## LiAlSe2 in I-42d, (110) surface, 8.3 Å film
PET-OMat-S (machine-learned potential) results
surface energy: 0.45 J/m2